First-principles data

| Crystal | Symmetry | Case | Functional | Remark | Result |
|---|---|---|---|---|---|
| monoclinic HfSn3O8 | P2, monoclinic | - | GGA-PBEsol | - | harmonic average of the effective mass of holes over crystal directions 2.422 m₀ |
| GeC | R-3m | at 1.5 GPa | GLLB-SC | - | harmonic average of the effective mass of holes over crystal directions 0.924 m₀ |
| anatase HfO2 | I41/amd, tetragonal | - | SCAN | doubtful | harmonic average of the effective mass of holes over crystal directions 1.081 m₀ |
| trigonal InGa3Se3S | P3m1, trigonal | +4.5% shear strain between [11-20] and [0001] | PBE+D3(BJ) | - | harmonic average of the effective mass of holes over crystal directions 0.203 m₀; strain-induced change in total energy 1.502 meV per atom; shear stress component 0.399 GPa |
| tetragonal Al2AsSb | P-4m2, tetragonal | - | GGA-PBE | - | harmonic average of the effective mass of holes over crystal directions 0.177 m₀; modulus of rigidity (Hill average) 33.55 GPa; polycrystalline Young's modulus (Hill) 84.10 GPa; second-order elastic constant C11 107.8 GPa; second-order elastic constant C12 21.71 GPa |
| CuAu-I GaAlAs2 | - | -1% biaxial strain in the (001) plane | GGA-PBE | - | harmonic average of the effective mass of holes over crystal directions 0.140 m₀; strain-induced change in total energy 1.665 meV per atom; half-trace of the in-plane stress tensor (compression negative) -1.107 GPa |
| rhombohedral Li2GeMoO6 | R-3, rhombohedral | - | MS2 | - | harmonic average of the effective mass of holes over crystal directions 1.925 m₀ |
| monoclinic CdZnNb2S7 | C2, monoclinic | - | GGA-PBE | - | harmonic average of the effective mass of holes over crystal directions 0.588 m₀ |
| trigonal GeBi3SbS7 | P3m1, trigonal | - | GGA-PBE | - | harmonic average of the effective mass of holes over crystal directions 0.416 m₀ |
| CaVAsO6 | Cm | +0.5% biaxial strain in the (001) plane | DFT-LDA | doubtful | harmonic average of the effective mass of holes over crystal directions 6.450 m₀ |
| monoclinic GaAl7P8 | Pm, monoclinic | - | LAK | - | harmonic average of the effective mass of holes over crystal directions 0.464 m₀ |
| monoclinic LiScAs2O7 | C2, monoclinic | +2.4% uniaxial strain along [100] | GGA-PBE | - | harmonic average of the effective mass of holes over crystal directions 3.211 m₀ |
| LaLuO3 | P3m1 | - | GGA-PBE | doubtful | harmonic average of the effective mass of holes over crystal directions 2.155 m₀ |
| Ba2ZrTiO6 | Pmm2 | - | GGA-PBEsol | doubtful | harmonic average of the effective mass of holes over crystal directions 1.221 m₀ |
| MgZnSi2N4 | P21 | - | PBE+D3(BJ) | doubtful | harmonic average of the effective mass of holes over crystal directions 1.303 m₀ |
| monoclinic Sn2Pt2S7Se | Cm, monoclinic | -3% uniaxial strain along [100] | r2SCAN+D3(BJ) | - | harmonic average of the effective mass of holes over crystal directions 0.843 m₀; strain-induced change in total energy 1.365 meV per atom; uniaxial tensile stress (negative in compression) -0.590 GPa |
| rhombohedral Na2HfMoO6 | R3, rhombohedral | - | GGA-PBE | doubtful | harmonic average of the effective mass of holes over crystal directions 3.188 m₀ |
| orthorhombic WMo3S8 | Pmm2, orthorhombic | -2.4% biaxial strain in the (010) plane | PBE+D3(BJ) | - | harmonic average of the effective mass of holes over crystal directions 0.820 m₀; strain-induced change in total energy 19.68 meV per atom; half-trace of the in-plane stress tensor (compression negative) -7.624 GPa |
| rhombohedral Al2Se3 | R3, rhombohedral | +2.25% biaxial strain in the (0001) plane, other dimensions held | GLLB-SC | - | harmonic average of the effective mass of holes over crystal directions 1.601 m₀ |
| monoclinic Cd2MnTe3 | Cm, monoclinic | +3% uniaxial strain along [010] | GGA-PBEsol | doubtful | harmonic average of the effective mass of holes over crystal directions 0.842 m₀ |
| trigonal Cu2InGaO4 | P-3m1, trigonal | - | GGA-PBE | doubtful | harmonic average of the effective mass of holes over crystal directions 2.897 m₀ |
| monoclinic Al6TeSe2S3 | Cm, monoclinic | - | PBE+D3(BJ) | - | harmonic average of the effective mass of holes over crystal directions 0.497 m₀ |
| tetragonal HfZrGe2O8 | I-4, tetragonal | - | GGA-PBEsol | doubtful | harmonic average of the effective mass of holes over crystal directions 1.380 m₀ |
| rhombohedral Lu2GaAlO6 | R3, rhombohedral | - | GGA-PBE | doubtful | harmonic average of the effective mass of holes over crystal directions 1.908 m₀ |
| SnBi4Te7 | P-3m1 | - | vdW-DF-C09 | - | harmonic average of the effective mass of holes over crystal directions 0.074 m₀ |
| monoclinic Sc8AlInN10 | P2/m, monoclinic | +4.5% biaxial strain in the (001) plane, other dimensions held | DFT-LDA | doubtful: the gap is so narrow that the bands may be inverted | harmonic average of the effective mass of holes over crystal directions 0.557 m₀ |
| cubic AlGa3N4 | P-43m, cubic | - | GGA-PBEsol | - | harmonic average of the effective mass of holes over crystal directions 0.466 m₀ |
| CdHgZn2S4 | P3m1 | - | r²SCAN | - | harmonic average of the effective mass of holes over crystal directions 0.429 m₀ |
| tetragonal In2S2Te | I41md, tetragonal | - | DFT-LDA | - | harmonic average of the effective mass of holes over crystal directions 2.004 m₀ |
| trigonal W2SeTe3 | P-3m1, trigonal | P-3m1 order with 20% unlike pairs | optB88-vdW | doubtful | harmonic average of the effective mass of holes over crystal directions 0.677 m₀ |
| monoclinic SnGeSi2O8 | C2, monoclinic | -1.2% biaxial strain in the (100) plane | DFT-LDA | - | harmonic average of the effective mass of holes over crystal directions 2.457 m₀; strain-induced change in total energy 0.388 meV per atom; half-trace of the in-plane stress tensor (compression negative) -0.405 GPa |
| SiGe5P8 | Cc | - | GGA-PBE | doubtful: the gap is so narrow that the bands may be inverted | harmonic average of the effective mass of holes over crystal directions 0.533 m₀ |